DFT results

HISS run on zinc-blende gallium arsenide (space group #216), pair made of Ga on the As site and a missing As atom, μ_tot(q = +1) = 0 μB, μ_tot(q = 0) = 1 μB, q = 0 in a metastable atomic configuration (remark: such values missed their lab check) finished: structural relaxation energy of the q = +1 state from the atomic positions of the q = 0 state = 0.49 eV, Huang–Rhys factor S for relaxation in charge state +1 from the geometry of charge state 0 = 43, 1D effective phonon energy ħΩ, charge +1, +1/0 CCD = 11 meV, structural relaxation energy of the q = 0 state from the atomic positions of the q = +1 state = 0.75 eV, Huang–Rhys factor S for relaxation in charge state 0 from the geometry of charge state +1 = 49, 1D effective phonon energy ħΩ, charge 0, +1/0 CCD = 15 meV
HSE06 run on 4H-silicon carbide, pair made of an O atom occupying a C lattice site and a missing C atom, C h site and C k site, spin polarization 0 μB at q=0, 1 μB at q=-1, metastable atomic arrangement at q=0 (remark: such values missed their lab check) finished: structural relaxation energy of the q = 0 state from the atomic positions of the q = -1 state = 0.37 eV, Huang–Rhys factor S for relaxation in charge state 0 from the geometry of charge state -1 = 6.8, 1D effective phonon energy ħΩ, charge 0, 0/-1 CCD = 48 meV, structural relaxation energy of the q = -1 state from the atomic positions of the q = 0 state = 0.32 eV, Huang–Rhys factor S for relaxation in charge state -1 from the geometry of charge state 0 = 6.0, 1D effective phonon energy ħΩ, charge -1, 0/-1 CCD = 43 meV
HSE06 run on cuprite cuprous oxide, Mg atom occupying a Cu lattice site, spin magnetic moments of 0 and 1 μB in charge states +1 and 0, respectively (remark: it has rearranged away from the named sites; such values missed their lab check) finished: structural relaxation energy of the q = +1 state from the atomic positions of the q = 0 state = 0.17 eV, Huang–Rhys factor S for relaxation in charge state +1 from the geometry of charge state 0 = 11, 1D effective phonon energy ħΩ, charge +1, +1/0 CCD = 13 meV, structural relaxation energy of the q = 0 state from the atomic positions of the q = +1 state = 0.13 eV, Huang–Rhys factor S for relaxation in charge state 0 from the geometry of charge state +1 = 8.6, 1D effective phonon energy ħΩ, charge 0, +1/0 CCD = 11 meV
HISS run on monoclinic HfO2 (space group P21/c), F on O's site next to Ti on Hf's site, on the O site with 3 Hf neighbours at a mean 2.08 Å, net spin 1 μB at charge 0 and 2 μB at charge -1 (remark: such values missed their lab check) finished: structural relaxation energy of the q = 0 state from the atomic positions of the q = -1 state = 1.09 eV, Huang–Rhys factor S for relaxation in charge state 0 from the geometry of charge state -1 = 17, 1D effective phonon energy ħΩ, charge 0, 0/-1 CCD = 59 meV, structural relaxation energy of the q = -1 state from the atomic positions of the q = 0 state = 1.06 eV, Huang–Rhys factor S for relaxation in charge state -1 from the geometry of charge state 0 = 18, 1D effective phonon energy ħΩ, charge -1, 0/-1 CCD = 54 meV
r²SCAN run on α-quartz SiO2 (space group P3221), vacancy of O next to interstitial H, net spin 0 μB at charge +1 and 1 μB at charge 0 (remark: one charge is never the lowest (negative U); from an extrapolated curve; such values missed their lab check) finished: structural relaxation energy of the q = 0 state from the atomic positions of the q = +1 state = 3.25 eV
DD-r²SCAN run on diamond cubic silicon (space group #227), pair made of a substitutional As dopant and a substitutional Pt dopant, spin magnetic moments of 0 and 1 μB in charge states +1 and 0, respectively (remark: such values missed their lab check) finished: structural relaxation energy of the q = +1 state from the atomic positions of the q = 0 state = 0.12 eV, Huang–Rhys factor S for relaxation in charge state +1 from the geometry of charge state 0 = 6.0, 1D effective phonon energy ħΩ, charge +1, +1/0 CCD = 20 meV, structural relaxation energy of the q = 0 state from the atomic positions of the q = +1 state = 0.12 eV, Huang–Rhys factor S for relaxation in charge state 0 from the geometry of charge state +1 = 5.8, 1D effective phonon energy ħΩ, charge 0, +1/0 CCD = 20 meV
HSE06 run on beta-silicon nitride, pair made of a missing N atom and H at an interstitial site, nitrogen site having 3 silicon neighbours, mean distance 1.73 Å, excess of spin-up over spin-down worth 1 μB at charge +1 and 0 μB at charge 0, charge +1 relaxed to a metastable form (remark: one charge is never the lowest (negative U); from an extrapolated curve; such values missed their lab check) finished: structural relaxation energy of the q = +1 state from the atomic positions of the q = 0 state = 1.36 eV, Huang–Rhys factor S for relaxation in charge state +1 from the geometry of charge state 0 = 35
r²SCAN run on sphalerite (zinc sulfide), Sc atom occupying a Zn lattice site, spin magnetic moments of 0 and 1 μB in charge states +1 and 0, respectively (remark: such values missed their lab check) finished: structural relaxation energy of the q = +1 state from the atomic positions of the q = 0 state = 0.29 eV, Huang–Rhys factor S for relaxation in charge state +1 from the geometry of charge state 0 = 9.7, 1D effective phonon energy ħΩ, charge +1, +1/0 CCD = 27 meV, structural relaxation energy of the q = 0 state from the atomic positions of the q = +1 state = 0.23 eV, Huang–Rhys factor S for relaxation in charge state 0 from the geometry of charge state +1 = 7.9, 1D effective phonon energy ħΩ, charge 0, +1/0 CCD = 26 meV
HISS run on cubic yttrium oxide, Ni atom occupying an Y lattice site, yttrium site having 6 oxygen neighbours, mean distance 2.28 Å, excess of spin-up over spin-down worth 2 μB at charge -1 and 1 μB at charge -2, charge -1 relaxed to a metastable form (remark: such values missed their lab check) finished: structural relaxation energy of the q = -1 state from the atomic positions of the q = -2 state = 1.62 eV, structural relaxation energy of the q = -2 state from the atomic positions of the q = -1 state = 1.72 eV
HSE06 run on zinc-blende ZnSe (space group F-43m), Ge on Zn's site, net spin 1 μB at charge +1 and 0 μB at charge 0 (remark: such values missed their lab check) finished: structural relaxation energy of the q = +1 state from the atomic positions of the q = 0 state = 0.41 eV, Huang–Rhys factor S for relaxation in charge state +1 from the geometry of charge state 0 = 20, 1D effective phonon energy ħΩ, charge +1, +1/0 CCD = 19 meV, structural relaxation energy of the q = 0 state from the atomic positions of the q = +1 state = 0.45 eV, Huang–Rhys factor S for relaxation in charge state 0 from the geometry of charge state +1 = 22, 1D effective phonon energy ħΩ, charge 0, +1/0 CCD = 19 meV
DD-r²SCAN run on diamond-cubic germanium (space group #227), pair made of a substitutional C dopant and a substitutional N dopant, spin magnetic moments of 1 and 0 μB in charge states 0 and -1, respectively (remark: such values missed their lab check) finished: structural relaxation energy of the q = 0 state from the atomic positions of the q = -1 state = 0.11 eV, Huang–Rhys factor S for relaxation in charge state 0 from the geometry of charge state -1 = 5.5, 1D effective phonon energy ħΩ, charge 0, 0/-1 CCD = 21 meV, structural relaxation energy of the q = -1 state from the atomic positions of the q = 0 state = 0.11 eV, Huang–Rhys factor S for relaxation in charge state -1 from the geometry of charge state 0 = 5.5, 1D effective phonon energy ħΩ, charge -1, 0/-1 CCD = 21 meV
r²SCAN run on wurtzite AlN (space group P63mc), Zn on Al's site next to a vacancy of N, net spin 1 μB at charge -1 and 0 μB at charge -2 (remark: a lower electronic state was found; one charge would lose its carrier to a band; such values missed their lab check) finished: structural relaxation energy of the q = -1 state from the atomic positions of the q = -2 state = 0.79 eV, Huang–Rhys factor S for relaxation in charge state -1 from the geometry of charge state -2 = 16, 1D effective phonon energy ħΩ, charge -1, -1/-2 CCD = 41 meV, structural relaxation energy of the q = -2 state from the atomic positions of the q = -1 state = 0.74 eV, Huang–Rhys factor S for relaxation in charge state -2 from the geometry of charge state -1 = 15, 1D effective phonon energy ħΩ, charge -2, -1/-2 CCD = 42 meV
HISS run on wurtzite ZnO (space group P63mc), Te on O's site, net spin 0 μB at charge +2 and 1 μB at charge +1 (remark: a lower electronic state was found; such values missed their lab check) finished: structural relaxation energy of the q = +2 state from the atomic positions of the q = +1 state = 1.65 eV, structural relaxation energy of the q = +1 state from the atomic positions of the q = +2 state = 2.12 eV
HSE06 run on 3C-gallium phosphide, Rh atom occupying a Ga lattice site, μ_tot(q = 0) = 2 μB, μ_tot(q = -1) = 3 μB, q = 0 in a metastable atomic configuration (remark: such values missed their lab check) finished: structural relaxation energy of the q = 0 state from the atomic positions of the q = -1 state = 0.18 eV, Huang–Rhys factor S for relaxation in charge state 0 from the geometry of charge state -1 = 8.9, 1D effective phonon energy ħΩ, charge 0, 0/-1 CCD = 18 meV, structural relaxation energy of the q = -1 state from the atomic positions of the q = 0 state = 0.19 eV, Huang–Rhys factor S for relaxation in charge state -1 from the geometry of charge state 0 = 9.1, 1D effective phonon energy ħΩ, charge -1, 0/-1 CCD = 19 meV
HSE06 run on alpha-quartz GeO2 (space group P3121), Mg on Ge's site, net spin 0 μB at charge 0 and 1 μB at charge -1, in a metastable form at charge 0 (remark: it has rearranged away from the named sites; a lower electronic state was found; from an extrapolated curve; such values missed their lab check) finished: structural relaxation energy of the q = -1 state from the atomic positions of the q = 0 state = 4.43 eV
DD-r²SCAN run on cubic indium oxide, Se atom occupying an O lattice site, μ_tot(q = +3) = 1 μB, μ_tot(q = +2) = 0 μB, q = +3 in a metastable atomic configuration (remark: it has rearranged away from the named sites; one charge is never the lowest (negative U); such values missed their lab check) finished: structural relaxation energy of the q = +3 state from the atomic positions of the q = +2 state = 0.71 eV, Huang–Rhys factor S for relaxation in charge state +3 from the geometry of charge state +2 = 24, 1D effective phonon energy ħΩ, charge +3, +3/+2 CCD = 23 meV, structural relaxation energy of the q = +2 state from the atomic positions of the q = +3 state = 0.97 eV, Huang–Rhys factor S for relaxation in charge state +2 from the geometry of charge state +3 = 30, 1D effective phonon energy ħΩ, charge +2, +3/+2 CCD = 28 meV
DD-r²SCAN run on zinc-blende indium phosphide, Sb atom occupying an In lattice site, spin magnetic moments of 1 and 0 μB in charge states +1 and 0, respectively (remark: such values missed their lab check) finished: structural relaxation energy of the q = +1 state from the atomic positions of the q = 0 state = 0.19 eV, Huang–Rhys factor S for relaxation in charge state +1 from the geometry of charge state 0 = 8.7, 1D effective phonon energy ħΩ, charge +1, +1/0 CCD = 20 meV, structural relaxation energy of the q = 0 state from the atomic positions of the q = +1 state = 0.19 eV, Huang–Rhys factor S for relaxation in charge state 0 from the geometry of charge state +1 = 8.7, 1D effective phonon energy ħΩ, charge 0, +1/0 CCD = 20 meV
DD-r²SCAN run on wurtzite gallium nitride, pair made of a P atom occupying a N lattice site and a missing N atom, spin magnetic moments of 1 and 0 μB in charge states +2 and +1, respectively (remark: one charge is never the lowest (negative U); such values missed their lab check) finished: structural relaxation energy of the q = +2 state from the atomic positions of the q = +1 state = 0.73 eV, Huang–Rhys factor S for relaxation in charge state +2 from the geometry of charge state +1 = 29, 1D effective phonon energy ħΩ, charge +2, +2/+1 CCD = 21 meV, structural relaxation energy of the q = +1 state from the atomic positions of the q = +2 state = 0.88 eV, Huang–Rhys factor S for relaxation in charge state +1 from the geometry of charge state +2 = 31, 1D effective phonon energy ħΩ, charge +1, +2/+1 CCD = 25 meV
r²SCAN run on HZO (HfZrO4) (space group #7), pair made of a missing O atom and H at an interstitial site, at an O site coordinated by 1 Hf and 2 Zr (mean distance 2.11 Å), magnetic moment 0 μB in charge state +1 and 1 μB in charge state 0 (remark: one charge is never the lowest (negative U); from an extrapolated curve; such values missed their lab check) finished: structural relaxation energy of the q = 0 state from the atomic positions of the q = +1 state = 0.69 eV, Huang–Rhys factor S for relaxation in charge state 0 from the geometry of charge state +1 = 18
HISS run on θ-alumina, Mg atom occupying an Al lattice site, Al site surrounded by 6 O atoms averaging 1.93 Å away, m_tot(q = 0) = 1 μB, m_tot(q = -1) = 0 μB (remark: from an extrapolated curve; such values missed their lab check) finished: structural relaxation energy of the q = 0 state from the atomic positions of the q = -1 state = 1.43 eV, Huang–Rhys factor S for relaxation in charge state 0 from the geometry of charge state -1 = 23
DD-r²SCAN run on β-gallium oxide (space group #12), Ca atom occupying a Ga lattice site, gallium site having 6 oxygen neighbours, mean distance 2.00 Å, excess of spin-up over spin-down worth 2 μB at charge +1 and 1 μB at charge 0, charge 0 relaxed to a metastable form (remark: such values missed their lab check) finished: structural relaxation energy of the q = +1 state from the atomic positions of the q = 0 state = 1.20 eV, Huang–Rhys factor S for relaxation in charge state +1 from the geometry of charge state 0 = 33, 1D effective phonon energy ħΩ, charge +1, +1/0 CCD = 31 meV, structural relaxation energy of the q = 0 state from the atomic positions of the q = +1 state = 1.42 eV, Huang–Rhys factor S for relaxation in charge state 0 from the geometry of charge state +1 = 35, 1D effective phonon energy ħΩ, charge 0, +1/0 CCD = 36 meV
HISS run on BN (space group F-43m), interstitial H, net spin 1 μB at charge 0 and 0 μB at charge -1, in a metastable form at charge -1 (remark: such values missed their lab check) finished: structural relaxation energy of the q = 0 state from the atomic positions of the q = -1 state = 1.29 eV, Huang–Rhys factor S for relaxation in charge state 0 from the geometry of charge state -1 = 10, 1D effective phonon energy ħΩ, charge 0, 0/-1 CCD = 123 meV, structural relaxation energy of the q = -1 state from the atomic positions of the q = 0 state = 1.16 eV, Huang–Rhys factor S for relaxation in charge state -1 from the geometry of charge state 0 = 8.5, 1D effective phonon energy ħΩ, charge -1, 0/-1 CCD = 133 meV
DD-r²SCAN run on monoclinic zirconia (space group #14), As atom occupying a Zr lattice site, spin magnetic moments of 1 and 0 μB in charge states -2 and -3, respectively (remark: one charge is never the lowest (negative U); the same atoms are lower as another defect; a lower electronic state was found; such values missed their lab check) finished: structural relaxation energy of the q = -2 state from the atomic positions of the q = -3 state = 1.20 eV, Huang–Rhys factor S for relaxation in charge state -2 from the geometry of charge state -3 = 37, 1D effective phonon energy ħΩ, charge -2, -2/-3 CCD = 28 meV, structural relaxation energy of the q = -3 state from the atomic positions of the q = -2 state = 1.11 eV, Huang–Rhys factor S for relaxation in charge state -3 from the geometry of charge state -2 = 30, 1D effective phonon energy ħΩ, charge -3, -2/-3 CCD = 31 meV
DD-r²SCAN run on monoclinic IGZO (InGaZnO4) (space group #10), pair made of an Al atom occupying a Zn lattice site and a Li atom occupying a Zn lattice site, ordered-cation model, N↑ − N↓ equivalent to 1 μB at q = +1 and 0 μB at q = 0 (remark: from an extrapolated curve; such values missed their lab check) finished: structural relaxation energy of the q = +1 state from the atomic positions of the q = 0 state = 1.37 eV, Huang–Rhys factor S for relaxation in charge state +1 from the geometry of charge state 0 = 48
HISS run on rock-salt magnesium oxide, Ag atom occupying a Mg lattice site, spin magnetic moments of 1 and 2 μB in charge states +2 and +1, respectively (remark: such values missed their lab check) finished: structural relaxation energy of the q = +2 state from the atomic positions of the q = +1 state = 1.24 eV, Huang–Rhys factor S for relaxation in charge state +2 from the geometry of charge state +1 = 17, 1D effective phonon energy ħΩ, charge +2, +2/+1 CCD = 66 meV, structural relaxation energy of the q = +1 state from the atomic positions of the q = +2 state = 1.43 eV, Huang–Rhys factor S for relaxation in charge state +1 from the geometry of charge state +2 = 20, 1D effective phonon energy ħΩ, charge +1, +2/+1 CCD = 66 meV
r²SCAN run on tetragonal hafnium silicate (HfSiO4) (space group #141), Ge atom occupying a Hf lattice site, spin magnetic moments of 1 and 0 μB in charge states -1 and -2, respectively (remark: one charge is never the lowest (negative U); such values missed their lab check) finished: structural relaxation energy of the q = -1 state from the atomic positions of the q = -2 state = 1.19 eV, Huang–Rhys factor S for relaxation in charge state -1 from the geometry of charge state -2 = 30, 1D effective phonon energy ħΩ, charge -1, -1/-2 CCD = 33 meV, structural relaxation energy of the q = -2 state from the atomic positions of the q = -1 state = 1.42 eV, Huang–Rhys factor S for relaxation in charge state -2 from the geometry of charge state -1 = 41, 1D effective phonon energy ħΩ, charge -2, -1/-2 CCD = 29 meV
HSE06 run on A-lanthanum oxide, C atom occupying an O lattice site, μ_tot(q = +1) = 1 μB, μ_tot(q = 0) = 2 μB, q = 0 in a metastable atomic configuration (remark: one charge is never the lowest (negative U); from an extrapolated curve; such values missed their lab check) finished: structural relaxation energy of the q = 0 state from the atomic positions of the q = +1 state = 1.10 eV, Huang–Rhys factor S for relaxation in charge state 0 from the geometry of charge state +1 = 46
r²SCAN run on α-beryllium oxide, F atom occupying an O lattice site, spin magnetic moments of 0 and 1 μB in charge states +1 and 0, respectively (remark: one charge is never the lowest (negative U); such values missed their lab check) finished: structural relaxation energy of the q = +1 state from the atomic positions of the q = 0 state = 2.74 eV, Huang–Rhys factor S for relaxation in charge state +1 from the geometry of charge state 0 = 46, 1D effective phonon energy ħΩ, charge +1, +1/0 CCD = 55 meV, 1D effective phonon energy ħΩ, charge 0, +1/0 CCD = 53 meV, luminescence band width at 0 K for capture of a hole by the defect with charge 0 = 0.96 eV